Computed values

crystal & space group & case & theory & lattice thermal conductivity within one 100 nm grain (a) [W/(m K)] & lattice thermal conductivity within one 100 nm grain (b) [W/(m K)] & lattice thermal conductivity within one 100 nm grain (c) [W/(m K)] \\
\hline
GaCaF$_5$ & C2/c, No. 15 & at 300 K & r2SCAN meta-GGA & 2.7 & 1.9 & 2.6 \\
Zr3Pd4Bi4 & I-42m & at 300 K & r2SCAN meta-GGA & 2.8 & 2.8 & 2.5 \\
CsAuS3 & C2/c & at 300 K & r²SCAN+rVV10 & 1.2 & 0.37 & 0.80 \\
AgRbO & I4/mmm, No. 139 & at 300 K & r2SCAN meta-GGA & 1.4 & 1.4 & 1.5 \\